{"formula": "Ir(111) (clean surface)", "case": "surface Ir atom (bonded to 9 Ir, and to N of the adsorbate; 0.1 Å above the adsorbate-free surface's top heavy atom; one of 2 alike) beside the adsorbed product of the step Ti(NMe2)4 → Ti(NMe2)3* + NMe2*, adsorbed at an areal density of 0.98/nm²", "xc": "r2SCAN on r2SCAN+rVV10 geometries", "remark": "the product may have lower forms", "Bader atomic charge q(Ir) in the electronic ground state [e]": 0.08, "Ir Bader charge (core-hole state, incl. hole charge) [e]": -0.07, "range of initial-state Ir 4f7/2 core-level shifts among like atoms (max − min) [eV]": 0.13}